Calculated properties

| Crystal | Space group | System | Method | Remark | Calculated minimum direct band gap [eV] |
|---|---|---|---|---|---|
| GeBi2Sb2Te7 | #164 | biaxially strained by +1.5% in the (0001) plane, cell otherwise fixed | HSE06@PBE | doubtful: the step to a band edge, which was taken from another method's bands, may not hold here | 0.437 |